DFT results

We ran r²SCAN on HSE06 geometries on Mg on Ga's site next to Zn on Ga's site in β-Ga2O3 (space group C2/m) (charge 0, spin 1, on the Ga site with 4 O at a mean 1.84 Å and the Ga site with 6 O at a mean 2.00 Å, about C1 symmetry, nucleus: Ga with 4 O at 1.81 to 1.90 Å, 4.81 Å from the atom with the most spin) (remark: the ground state is unsure) and found that its ⁶⁹Ga quadrupolar coupling constant C$_{Q}$ is 26.4 MHz and its site spin magnetisation (Voronoi-cell integration) is -0.006 electrons.
We ran r²SCAN on HSE06 geometries on Mo replacing Ga (Mo$_{\mathrm{Ga}}$) in hexagonal GaN (charge +2, spin 1/2, about Cs symmetry, nucleus: Ga with 4 N at 1.91 to 2.02 Å, 3.25 Å from the atom with the most spin, mean of 2 alike) and found that its ⁶⁹Ga quadrupolar coupling constant C$_{Q}$ is 26.3 MHz and its site spin magnetisation (Voronoi-cell integration) is 0.011 electrons.